* a shorted capacitor of wurtzite Al0.86B0.14N (0001) between Ru(0001) electrodes, 8 cation planes thick, ordered alloy with zigzag chains of the rarer cation, hcp Ru strained to fit the film, single domain, planes counted from the interface that the polarization points away from: r²SCAN+rVV10 (remark: not checked against measurements; an interface reacted) DOS(EF) of cation plane 7 0.0050 per eV per cation, DOS(EF) of cation plane 8 0.019 per eV per cation
* a shorted capacitor of tetragonal (P4mm) PbZr0.5Ti0.5O3 (001) between VN(001) electrodes, 17 cation planes thick, ending in (Zr,Ti)O2, ordered alloy, rock-salt VN strained to fit the film, abrupt single-domain model, planes counted from the interface that the polarization points away from: r²SCAN+rVV10 (remark: not checked against measurements) DOS(EF) of cation plane 7 0.00014 per eV per cation, DOS(EF) of cation plane 8 0.00012 per eV per cation, DOS(EF) of cation plane 9 0.0037 per eV per cation, DOS(EF) of cation plane 10 0.0014 per eV per cation, DOS(EF) of cation plane 11 0.046 per eV per cation, DOS(EF) of cation plane 12 0.0059 per eV per cation